Computed values

Task: estimate the r2SCAN+rVV10 result for the reaction O-H* + Ru(chd)(CO)3 → O-Ru(CO)3(chd·H)* (Ru(chd)(CO)3 = tricarbonyl(1,3-cyclohexadiene)ruthenium) at a full inhibitor layer of acetic acid (bound by AcOH + OH* → C2H3O2* + H2O; 3.4 per nm²), less one molecule per cell, on amorphous SiO2 film surface with an areal OH density of 4.1/nm² (1.45 nm² cell) (remark: not checked against measurements; an unconfirmed saddle; one patch of a glass that a learned potential made; the slab has a lower form).
Answer: saddle-point energy relative to the isolated reactants 0.81 eV, surface reaction barrier starting from the adsorbed state 1.51 eV and transition-state energy difference between the inhibited and uninhibited surfaces (inhibited − uninhibited, each at its best site) 0.89 eV

Task: estimate the r2SCAN+rVV10 result for the reaction [CO2]H* + RuO4 → [CO2]ORuO2(OH)* at a full inhibitor layer of HCOOH (bound by HCOOH + NH2* → CHO2* + NH3; 4.3 per nm²) on amorphous Si3N4 film surface with NH2 and NH site densities of 4.3 and 4.3 nm⁻², respectively (1.16 nm² cell) (remark: not checked against measurements; its edge-sharing tetrahedra may be unusually reactive; one patch of a glass that a learned potential made; the slab has a lower form).
Answer: saddle-point energy relative to the isolated reactants 0.16 eV, surface reaction barrier starting from the adsorbed state 0.69 eV and ΔEr for forming the adsorbed products from the non-interacting reactants -2.31 eV

Task: estimate the r2SCAN+rVV10 result for the reaction [C5H5N]* + Ru(chd)(CO)3 → [C5H5N]Ru(chd)(CO)2* + CO (Ru(chd)(CO)3 = tricarbonyl(1,3-cyclohexadiene)ruthenium) at a full inhibitor layer of pyridine (bound by pyridine → pyridine*; 2.5 per nm²) on clean Ru(0001) surface (1.57 nm² cell) (remark: not checked against measurements).
Answer: saddle-point energy relative to the isolated reactants 0.89 eV, surface reaction barrier starting from the adsorbed state 1.61 eV, ΔEr for forming the adsorbed products from the non-interacting reactants 0.54 eV and reaction energy to the fully separated products, referenced to the separated reactants 0.63 eV

Q: What does HSE06-D3(BJ)//r2SCAN+rVV10 give for the reaction [C6H6N]* + WCl5 → Cl* + [C6H6N]WCl4 at a full inhibitor layer of aniline (bound by aniline + OH* → C6H6N* + H2O; 4.5 per nm²) on amorphous Al2O3 film surface with an areal OH density of 7.2/nm² (1.11 nm² cell) (remark: not checked against measurements; one patch of a glass that a learned potential made; the slab has a lower form; the top may be a constrained point on the way into the layer)?
A: The saddle-point energy relative to the isolated reactants is 1.87 eV.

Q: What does rev-vdW-DF2//r2SCAN+rVV10 give for the reaction Hf(NMe2)4 → C8H23HfN4* + H* (by C-H scission; Hf(NMe2)4 = tetrakis(dimethylamido)hafnium) at a full inhibitor layer of benzotriazole (bound by benzotriazole → C6H5N3*; 2.0 per nm²), less one molecule per cell, on clean W(110) surface (1.48 nm² cell) (remark: not checked against measurements)?
A: The saddle-point energy relative to the isolated reactants is -1.40 eV, the surface reaction barrier starting from the adsorbed state is 0.43 eV, the transition-state energy difference between the inhibited and uninhibited surfaces (inhibited − uninhibited, each at its best site) is 1.64 eV and the ΔEr for forming the adsorbed products from the non-interacting reactants is -2.52 eV.